First-principles data

According to Boltzmann equation in PET-OMat, on a structure that the potential relaxed and DFT didn't, Ni2(SeO3)F2 [Pnma] (temperature: 300) has a mean ratio of phonon linewidth to phonon frequency at room temperature from the Boltzmann equation with MLIP force constants of 1.82 %, a coherence (tunnelling) conductivity normalised to total κL at room temperature (BTE, MLIP force constants) of 7.91 %, a four-phonon scattering fraction for heat-carrying phonons at room temperature (BTE, MLIP) of 4.3 % and a Λ50 at room temperature (phonon BTE, MLIP) of 31.2 nm. According to phonons at Γ and the response to a field (r2SCAN+rVV10), Cu9Sc5Se12 [No. 6] has a static relative permittivity supplied to AMSET of 19.2 and an effective energy of the polar optical phonons of 30 meV. According to LDA, Mo4N3Ti [No. 139] has a bulk modulus B of 335 GPa. According to r2SCAN+rVV10, Al3La3LiSe14Y3 [No. 1] has a ΔEf of -1.8 eV per atom. At the r2SCAN+rVV10 level, Bi5Te7Y6 [No. 49] shows a ρ of 7.75 g cm⁻³, a formation energy with respect to competing phases of 31 meV atom⁻¹, an energy of cohesion of 4.37 eV per atom and a DOS(EF) of 0.16 per eV per atom. At the r2SCAN with the coupling to phonons level, CY [No. 12] shows a r2SCAN Sommerfeld coefficient of 2.85 mJ/(mol K²). At the r²SCAN level, InNb2Ti2 [No. 139] shows a ΔEf of -0.2 eV per atom. According to perturbation theory (r2SCAN), GePbS2 [No. 14] (temperature: 600, bands: hse06, carriers: electrons, doping: 19) has a high-frequency dielectric constant used as input to AMSET of 10.6. At the r2SCAN+U level, CrCu3HoO12Ti3 [No. 13] (remark: 4f moments left out) shows a maximum local moment m_max of 2.34 μ_B, a magnetization of 0.00 T and an E(lowest non-FM order) − E(FM) of -52 meV per magnetic atom. At the r²SCAN level, CoCu6Ga3 [P4/mmm] shows a modulus of elasticity in shear of 39 GPa and a Young's modulus E of 108 GPa. At the HSE06, on the structure from r2SCAN+U level, La4Ni2O12TiZr [No. 2] shows an optical permittivity ε_opt of 4.75. According to r²SCAN, the (101) facet of AlGeN3Zn [No. 21] has a surface energy σ of 2.1 J/m^2. At the r²SCAN level, STeZn2 [No. 122] shows a ΔEf of -0.7 eV per atom. According to B3LYP, Li2ZnAl2(CN2)5 [C2221] has a net magnetic moment μ of 0.0 Bohr magnetons per atom. At the r²SCAN level, the (10-12) facet of HfN [No. 194] shows a surface energy σ of 2.1 J/m^2. At the r²SCAN level, C2Cr3Os7 [No. 187] shows a maximum local moment m_max of 0.82 μ_B, a magnetization of 0.00 T, a spin polarization ratio at the Fermi energy (absolute value) of 0.00 % and an E(lowest non-FM order) − E(FM) of -7 meV per magnetic atom. At the r2SCANh level, 2H-CSi shows a net magnetic moment μ of 0.0 Bohr magnetons per atom. According to vdW-DF3-opt2, As2TeO8 [C2/m] has a cell volume per atom of 12 Å³ per atom. At the r²SCAN level, LiSr(CN2)(OCN) [Cmcm] shows a bulk modulus B of 43 GPa. At the r²SCAN level, S2Ta [No. 194] shows a modulus of elasticity in shear of 25 GPa and a Young's modulus E of 61 GPa. According to r2SCAN+rVV10, LiCa7Lu2BiS4F16 [I4mm] has a net magnetic moment μ of 0.0 Bohr magnetons per atom. At the r²SCAN level, Ca2AlTaO6 [P21/c] shows a ρ of 5.76 g cm⁻³, a formation energy with respect to competing phases of -31 meV atom⁻¹ and an energy of cohesion of 6.64 eV per atom. At the HSE06 level, Zn4In5RhV2O18 [C2/m] shows a net magnetic moment μ of 0.0 Bohr magnetons per atom. At the r²SCAN level, the (101) facet of BaN2Zn2 [No. 141] shows a surface energy σ of 0.8 J/m^2. At the full matrix elements in PBEsol, on HSE06's bands level, InLiPtZr [No. 216] (carriers: holes) shows a hole mobility calculated with full matrix elements of 41 cm²/Vs. At the r²SCAN level, PdPt2Ta [No. 139] shows a net magnetic moment μ of 0.0 Bohr magnetons per atom. According to r2SCAN+rVV10, GaAlN2 [P3m1] has a bulk modulus B of 207 GPa. At the r2SCAN+rVV10 level, the (10-14) facet of CsPrS2 [No. 166] shows a surface energy σ of 0.5 J/m^2. According to r²SCAN, Nb3O20V5 [No. 75] has a ρ of 3.92 g cm⁻³, a formation energy with respect to competing phases of 16 meV atom⁻¹ and an energy of cohesion of 6.19 eV per atom. According to perturbation theory (r2SCAN), AlHgInTe4 [No. 82] (temperature: 600, bands: hse06, carriers: holes, doping: 19) has a high-frequency dielectric constant used as input to AMSET of 9.0. According to r²SCAN, SiB4CP4 [R3m] has a cell volume per atom of 12 Å³ per atom. At the r²SCAN level, Mg4N12TeV6 [No. 217] shows a net magnetic moment μ of 0.0 Bohr magnetons per atom.